Compound  Symmetry  Method  Result
BiMn2PaO8  #119  r2SCAN+U  hole mass (in the ab plane) 1.9 m_e; hole mass (along c) 1.6 m_e
CdBeSe2  #122  DFT-r2SCAN  hole mass (in the ab plane) 0.75 m_e; hole mass (along c) 0.64 m_e
Ba2CrS4  #62  r2SCAN+rVV10  hole mass (along b) 0.94 m_e; hole mass (along c) 1.4 m_e; hole mass (along a) 2.4 m_e
RaCoP2O7  P-1  r2SCAN+U  hole mass (at 6° from c) 43 m_e
CsAuSe2  Cmcm  r2SCAN+rVV10  hole mass (along c) 0.65 m_e; hole mass (along a) 2.3 m_e; hole mass (along b) 3.6 m_e
CaGeP2  #15  DFT-r2SCAN  hole mass (along b) 1.2 m_e; hole mass (at 5° from the normal to the bc plane) 1.7 m_e; hole mass (at 5° from c) 2.6 m_e
Rb2B4O5(OH)4·H2O  P-1  DFT-r2SCAN  hole mass (at 7° from [011]) 20 m_e; hole mass (at 9° from [11−1]) 38 m_e; hole mass (at 21° from [1−11]) 50 m_e
HfZrO4  #109  DFT-r2SCAN  hole mass (in the ab plane) 1.9 m_e; hole mass (along c) 2.1 m_e
Cs3Rb2NpS6  #12  r2SCAN+rVV10  hole mass (at 15° from the normal to the ab plane) 3.1 m_e; hole mass (at 15° from a) 5.0 m_e; hole mass (along b) 12 m_e
Sr3Al3TaSi2O14  P321  DFT-r2SCAN  hole mass (in the ab plane) 36 m_e; hole mass (along c) 1.5 m_e
Tl2VBrCl5  #44  r2SCAN+U+rVV10  hole mass (along b) 0.64 m_e; hole mass (along a) 4.6 m_e; hole mass (along c) 10 m_e
AlPTe4  P-42c  r2SCAN+rVV10  hole mass (in the ab plane) 1.9 m_e; hole mass (along c) 0.36 m_e
AgZnF5  #2  DFT-r2SCAN  hole mass (at 7° from [110]) 0.87 m_e; hole mass (at 22° from [1−11]) 9.4 m_e; hole mass (at 22° from [10−1]) 26 m_e
RaH2Cl4  #70  r2SCAN+rVV10  hole mass (along a) 3.6 m_e; hole mass (along c) 4.8 m_e; hole mass (along b) 5.1 m_e
C9H10N4O  #2  r2SCAN+rVV10  hole mass (at 14° from [10−1]) 3.3 m_e; hole mass (at 17° from [1−11]) 6.8 m_e
C14H9ClN2O2  #4  r2SCAN+rVV10  hole mass (along b) 2.2 m_e; hole mass (at 19° from c) 38 m_e
SbI3Br2Cl6  #2  r2SCAN+rVV10  hole mass (at 4° from [1−10]) 1.3 m_e; hole mass (at 14° from [110]) 5.9 m_e; hole mass (at 14° from the normal to the ab plane) 12 m_e
Na2Mn2(C2O4)(SO3)2·2H2O  #15  r2SCAN+U+rVV10  hole mass (along b) 14 m_e; hole mass (along c) 19 m_e
C4H9NO4S  #7  r2SCAN+rVV10  hole mass (at 12° from a) 1.5 m_e; hole mass (along b) 2.9 m_e; hole mass (at 12° from the normal to the ab plane) 5.0 m_e
Sr2HCl2F  #115  DFT-r2SCAN  hole mass (in the ab plane) 4.8 m_e; hole mass (along c) 3.1 m_e
CuAl3P2Se2  P-4m2  DFT-r2SCAN  hole mass (in the ab plane) 0.98 m_e; hole mass (along c) 4.2 m_e
Li4CoTiO6  #5  r2SCAN+U  hole mass (at 14° from [101]) 1.9 m_e; hole mass (at 15° from [10−1]) 5.4 m_e; hole mass (along b) 5.5 m_e
LaSiAs3  Pna21  DFT-r2SCAN  hole mass (along a) 0.38 m_e; hole mass (along c) 0.63 m_e; hole mass (along b) 4.6 m_e
HfVBr6  P-31m  r2SCAN+U+rVV10  hole mass (in the ab plane) 20 m_e